K2Cs2SSe (space group No. 99) / PET-OMat-S (machine-learned potential) / formation energy: -0.9 eV/atom
CsMg3ZnPAs2 (space group No. 25) / DFT (LDA) / formation energy: -0.6 eV/atom